{"formula": "interstitial H in amorphous InGaZnO4 (cooled at 270 K/ps)", "case": "168-atom sample no. 5", "xc": "HISS + transition-state theory with r²SCAN prefactors", "remark": "a learned potential made the glass; the activation energy is too high, to judge by measurements; the highest saddle's energy is only estimated", "log D (base 10, D in cm²/s) for the +1 charge state at 100 °C": -15.7, "log D (base 10, D in cm²/s) for the +1 charge state at 200 °C": -12.4, "log D (base 10, D in cm²/s) for the +1 charge state at 300 °C": -10.4, "log D (base 10, D in cm²/s) for the +1 charge state at 400 °C": -9.0}
{"formula": "an O vacancy in amorphous Ga-Zn oxide (Ga:Zn = 2:1)", "case": "168-atom sample no. 2", "xc": "HSE06 + transition-state theory with r²SCAN prefactors", "remark": "a learned potential made the glass; not checked against measurements", "log10 of the defect diffusion coefficient in cm²/s at 100 °C, with the Fermi level at the CBM and trapping at charge 0": -29.8, "log10 of the defect diffusion coefficient in cm²/s at 200 °C, with the Fermi level at the CBM and trapping at charge 0": -23.5, "log10 of the defect diffusion coefficient in cm²/s at 300 °C, with the Fermi level at the CBM and trapping at charge 0": -19.3, "log10 of the defect diffusion coefficient in cm²/s at 400 °C, with the Fermi level at the CBM and trapping at charge 0": -16.4}
{"formula": "interstitial H in non-crystalline Ga-Zn oxide of metal ratio Ga:Zn = 5:1", "case": "N = 174 atoms, sample 3", "xc": "HSE06 + transition-state theory with r²SCAN prefactors", "remark": "a learned potential made the glass; the activation energy is too high, to judge by measurements", "log D (base 10, D in cm²/s) for the +1 charge state at 100 °C": -19.9, "log D (base 10, D in cm²/s) for the +1 charge state at 200 °C": -15.8, "log D (base 10, D in cm²/s) for the +1 charge state at 300 °C": -13.2, "log D (base 10, D in cm²/s) for the +1 charge state at 400 °C": -11.4}
{"formula": "H interstitial in amorphous In-Ga-Zn-O (In:Ga:Zn = 5:1:6)", "case": "N = 162 atoms, sample 3", "xc": "HISS + transition-state theory with r²SCAN prefactors", "remark": "a learned potential made the glass; the activation energy is too high, to judge by measurements; the highest saddle's energy is only estimated", "log D (base 10, D in cm²/s) for the +1 charge state at 100 °C": -17.9, "log D (base 10, D in cm²/s) for the +1 charge state at 200 °C": -14.4, "log D (base 10, D in cm²/s) for the +1 charge state at 300 °C": -12.2, "log D (base 10, D in cm²/s) for the +1 charge state at 400 °C": -10.6}
{"formula": "an O vacancy in amorphous Ga-Zn oxide (Ga:Zn = 1:2)", "case": "156-atom sample no. 4", "xc": "HSE06 + transition-state theory with r²SCAN prefactors", "remark": "a learned potential made the glass; not checked against measurements", "log10 of the defect diffusion coefficient in cm²/s at 100 °C, with the Fermi level at the CBM and trapping at charge 0": -27.9, "log10 of the defect diffusion coefficient in cm²/s at 200 °C, with the Fermi level at the CBM and trapping at charge 0": -21.9, "log10 of the defect diffusion coefficient in cm²/s at 300 °C, with the Fermi level at the CBM and trapping at charge 0": -18.0, "log10 of the defect diffusion coefficient in cm²/s at 400 °C, with the Fermi level at the CBM and trapping at charge 0": -15.3}
{"formula": "an O vacancy in amorphous In-Ga-Zn oxide (In:Ga:Zn = 1:2:1)", "case": "171-atom sample no. 4", "xc": "HISS + transition-state theory with r²SCAN prefactors", "remark": "a learned potential made the glass; not checked against measurements; corrected for the glass's own relaxation", "log10 of the defect diffusion coefficient in cm²/s at 100 °C, with the Fermi level at the CBM and trapping at charge 0": -27.7, "log10 of the defect diffusion coefficient in cm²/s at 200 °C, with the Fermi level at the CBM and trapping at charge 0": -22.2, "log10 of the defect diffusion coefficient in cm²/s at 300 °C, with the Fermi level at the CBM and trapping at charge 0": -18.6, "log10 of the defect diffusion coefficient in cm²/s at 400 °C, with the Fermi level at the CBM and trapping at charge 0": -16.1}
{"formula": "an O vacancy in amorphous In-Ga-Zn oxide (In:Ga:Zn = 1:1:2)", "case": "162-atom sample no. 5", "xc": "r²SCAN + transition-state theory", "remark": "a learned potential made the glass; not checked against measurements", "log D (base 10, D in cm²/s) for the +2 charge state at 100 °C": -18.1, "log D (base 10, D in cm²/s) for the +2 charge state at 200 °C": -14.6, "log D (base 10, D in cm²/s) for the +2 charge state at 300 °C": -12.4, "log D (base 10, D in cm²/s) for the +2 charge state at 400 °C": -10.8}
{"formula": "H interstitial in amorphous Ga₂O₃", "case": "N = 180 atoms, sample 2", "xc": "r²SCAN + transition-state theory", "remark": "a learned potential made the glass; the activation energy is too high, to judge by measurements", "log D (base 10, D in cm²/s) for the +1 charge state at 100 °C": -17.5, "log D (base 10, D in cm²/s) for the +1 charge state at 200 °C": -14.1, "log D (base 10, D in cm²/s) for the +1 charge state at 300 °C": -11.9, "log D (base 10, D in cm²/s) for the +1 charge state at 400 °C": -10.3}
{"formula": "V_O defect in amorphous In-Ga oxide, In/Ga = 3/1", "case": "N = 180 atoms, sample 1", "xc": "HISS + transition-state theory with r²SCAN prefactors", "remark": "a learned potential made the glass; not checked against measurements", "log D (base 10, D in cm²/s) for the +2 charge state at 100 °C": -21.0, "log D (base 10, D in cm²/s) for the +2 charge state at 200 °C": -17.0, "log D (base 10, D in cm²/s) for the +2 charge state at 300 °C": -14.4, "log D (base 10, D in cm²/s) for the +2 charge state at 400 °C": -12.6}
{"formula": "V_O defect in amorphous In-Ga oxide, In/Ga = 1/5", "case": "N = 180 atoms, sample 4", "xc": "DD-PBE0 + transition-state theory with r²SCAN prefactors", "remark": "a learned potential made the glass; not checked against measurements; corrected for the glass's own relaxation", "log D (base 10, D in cm²/s) for the +2 charge state at 100 °C": -18.1, "log D (base 10, D in cm²/s) for the +2 charge state at 200 °C": -14.5, "log D (base 10, D in cm²/s) for the +2 charge state at 300 °C": -12.1, "log D (base 10, D in cm²/s) for the +2 charge state at 400 °C": -10.4}
{"formula": "H interstitial in amorphous In-Ga-Zn-O (In:Ga:Zn = 4:2:3)", "case": "mean over samples", "xc": "r²SCAN + transition-state theory", "remark": "a learned potential made the glass; the activation energy is too high, to judge by measurements", "log D (base 10, D in cm²/s) for the +1 charge state at 100 °C": -19.6, "log D (base 10, D in cm²/s) for the +1 charge state at 200 °C": -15.6, "log D (base 10, D in cm²/s) for the +1 charge state at 300 °C": -13.0, "log D (base 10, D in cm²/s) for the +1 charge state at 400 °C": -11.1}